[DFT-r2SCAN] AgMoO3F [P21/m]: Froehlich coupling parameter of the electron polaron = 3.42, polaron binding energy E_pol (electron) = 175 meV, polaronic electron mass = 4.2 m_e, average ħω_LO = 49 meV